Calculations on ReCs$_2$I$_6$ (Fm$\bar{3}$m) with DFT-PBE yield a crystallographic density D$_x$ of 4.88 g/cm3, an E$_{compound}$ − E$_{competing}$ phases of 31 meV per atom and an atomization energy per atom of 2.63 eV/atom. With DFT-PBE, we obtain for TiCrO$_3$ (R3c) a crystallographic density D$_x$ of 4.87 g/cm3, an atomization energy per atom of 6.18 eV/atom and a N(E$_F$) of 0.19 per eV per atom. Calculations on CsCl-type TlCe with DFT-r2SCAN yield a crystallographic density D$_x$ of 9.54 g/cm3 and an atomization energy per atom of 3.45 eV/atom. With r2SCAN+U, we obtain for FeCrO$_5$H (C2/c) a crystallographic density D$_x$ of 3.16 g/cm3 and an E$_{compound}$ − E$_{competing}$ phases of 8 meV per atom.